Calculated properties

Crystal & Space group & System & Theory & Remark & Result \\
\hline
Pt5Ag3 & R-3m & - & MACE-MPA-0 (machine-learned potential) & - & lowest ω_opt(Γ) (< 0 if imaginary) 69.19 1/cm \\
C₈H₂₆Al₂N₄ & #2 & P = 1.5 GPa & vdW-DF & - & harmonic average of the effective mass of holes over crystal directions 2.992 mₑ \\
titanium gallium selenide Ti₆Ga₂Se & #225 & - & HSE06 & - & K0 116 GPa \\
manganese titanium fluoride MnTiF₆ & #2 & biaxially strained by -3% in the (010) plane, cell otherwise fixed & BLYP & doubtful & CBM effective mass 3.18 mₑ \\